Simulation summary

Within r2SCAN meta-GGA, Ca2Zn6Sn (P-3m1) is found to have an E_f of -0.29 eV atom⁻¹.
Within r2SCAN meta-GGA, Rh8Y3Sr (R3m) is found to have an imaginary dielectric function ε_2 (interband only) at 3 eV of 15 and an imaginary dielectric function ε_2 (interband only) at 5 eV of 7.3.
Within HSE06 hybrid DFT, SnRu3Nb2 (Cmmm) is found to have a calculated E_gap of 0.00 eV.
C26H32Cd2N6O12 (P-1) was studied in r2SCAN+rVV10, where its in-plane electron mass equals 11 m_0, its m_e* (DOS) equals 8.1 m_0, its effective density of states in the conduction band at 300 K equals 5.8e+20 cm^-3, its gap to the next-higher conduction band equals 0.01 eV, its m_h* equals 26 m_0 and its in-plane hole effective mass equals 25 m_0.
Within r2SCAN with spin–orbit coupling, Na2ScGaBr6 (R3) is found to have a r2SCAN gap with SOC of 2.59 eV.
Rb2CeSb2O6 (C2/m) was studied in r2SCAN+rVV10, where its E_f equals -2.18 eV atom⁻¹.
Within HSE06 hybrid DFT, Y2(SeO3)3 (P-1) is found to have a calculated E_g (direct) of 5.55 eV and a calculated E_g (with SOC) of 5.53 eV.
VPdTe6 (P-1) was studied in r2SCAN+rVV10, where its Pd 4d electron count per atom (filled states) equals 9.1, its DOS-weighted average of E − E_F over occupied Pd 4d states equals -3.66 eV, its V 3d electron count per atom (filled states) equals 3.9, its DOS-weighted average of E − E_F over occupied V 3d states equals -1.59 eV, its Te 5s electron count per atom (filled states) equals 1.9 and its DOS-weighted average of E − E_F over occupied Te 5s states equals -11.44 eV.
Zn8Ta (I4/mmm) was studied in r2SCAN meta-GGA, where its nearest-neighbour Zn–Zn distance equals 2.62 Å and its NN Ta–Zn separation equals 2.77 Å.
Within r2SCAN+U, NiAgNa2F6 (P21/c) is found to have an E_above_hull of 15 meV/atom and a density of 4.33 g/cm^3.
CaY2Rh2 (P4/mbm) was studied in r2SCAN meta-GGA (remark: metallic, and in good metals electrons carry most of the heat), where its B/G equals 3.74, its longitudinal sound velocity v_L equals 4.18 km s⁻¹, its transverse wave speed c_T equals 1.86 km s⁻¹, its mean sound velocity v_m equals 2.10 km s⁻¹, its Debye temperature θ_D equals 220 K and its glass limit of κ_lat equals 0.55 W/m-K.
Within r2SCAN+rVV10, Ba5InBr5 (C2/m) is found to have an atomic volume of 42.1 Å^3/atom.
Within r2SCAN+rVV10, Fr2LiPuBr6 (Fm-3m) is found to have an E_above_hull of 0.0 meV/atom, a density of 5.66 g/cm^3 and a formation energy with SOC of -1.964 eV atom⁻¹.
Within r2SCAN meta-GGA, Zr8C3As2N3 (P-3m1) is found to have a L* (CIELAB colour) of 76, an a* of 5, a colour coordinate b* of 13 and a chroma (C*_ab) of 14.
Hg2KRbCl6 (C2/c) was studied in r2SCAN+rVV10, where its V_zz(Rb) equals -2.36 ×10²¹ V/m², its η_Q(Rb) equals 0.20, its modulus of the rubidium nuclear quadrupole coupling e²Qq/h equals 7.63 MHz, its position of the highest-frequency peak in the rubidium NQR spectrum equals 3.84 MHz, its V_zz(K) equals -1.84 ×10²¹ V/m² and its η_Q(K) equals 0.46.
Mg2Rh3In (P4/mmm) was studied in r2SCAN meta-GGA, where its hyperbolic window width equals 0.00 eV and its average interband ε₂ between 800 and 2500 nm equals 19.